As1 Pt5 Tl1 (P4/mmm) by r²SCAN → density 17.77 g/cm³, energy above competing phases 15 meV/atom, cohesive energy 4.94 eV/atom, states at Fermi level 0.17 per eV per atom
As2 Ir1 Rh1 Sr1 (I-4m2) by r²SCAN → density 8.82 g/cm³, energy above competing phases 7 meV/atom, cohesive energy 4.82 eV/atom, states at Fermi level 0.41 per eV per atom
Ir3 Sc2 Y1 Zr4 (P4/mbm) by r²SCAN → density 8.57 g/cm³, energy above competing phases 125 meV/atom, cohesive energy 6.26 eV/atom, states at Fermi level 0.97 per eV per atom
gallium monosulfide (C2/m) by r2SCAN+D4 → density 3.90 g/cm³; vs measured: GaS (hexagonal, P63/mmc): density 3.75 g/cm³
Ba2 Ca1 H2 Te2 (I4/mmm) by r²SCAN → density 4.48 g/cm³, energy above competing phases 131 meV/atom, cohesive energy 3.56 eV/atom
Cl6 Pr1 Y1 (P-6) by r2SCAN+rVV10 → density 3.74 g/cm³, energy above competing phases 7 meV/atom
CuSe2 (Pnnm) by r2SCAN+rVV10 → density 6.37 g/cm³, energy above competing phases -29 meV/atom, cohesive energy 3.33 eV/atom, states at Fermi level 0.46 per eV per atom
Mn2Pd4InSn (R-3m) by r²SCAN → density 9.82 g/cm³, energy above competing phases -4 meV/atom, cohesive energy 4.11 eV/atom, states at Fermi level 0.37 per eV per atom
Cl3 K1 Sc1 (P63/mmc) by r2SCAN+rVV10 → density 2.48 g/cm³, energy above competing phases 46 meV/atom, cohesive energy 4.08 eV/atom, states at Fermi level 0.35 per eV per atom
I1 Sb2 Se1 (R-3m) by rev-vdW-DF2 → density 5.74 g/cm³, energy above competing phases 27 meV/atom, states at Fermi level 0.01 per eV per atom
Bi1 Ga1 Pt2 Zr2 (P-4m2) by r²SCAN → density 11.06 g/cm³, energy above competing phases -26 meV/atom, cohesive energy 5.61 eV/atom
Ag2 Ra1 (I41/amd) by r²SCAN → density 7.67 g/cm³, energy above competing phases 10 meV/atom, cohesive energy 2.62 eV/atom, states at Fermi level 0.44 per eV per atom
Ac1 Ga1 O3 (R-3c) by r²SCAN → density 9.30 g/cm³, energy above competing phases -46 meV/atom, cohesive energy 5.94 eV/atom
barium hexafluoroplumbate(IV) (R-3) by r2SCAN+rVV10 → density 6.52 g/cm³, energy above competing phases -24 meV/atom, cohesive energy 4.34 eV/atom
Al2 P2 Sr1 (P63/mmc) by r2SCAN+rVV10 → density 2.99 g/cm³, energy above competing phases 52 meV/atom, cohesive energy 4.17 eV/atom
I6 Pt1 Tl2 (Fm-3m) by r²SCAN → density 6.57 g/cm³, energy above competing phases 18 meV/atom, cohesive energy 2.38 eV/atom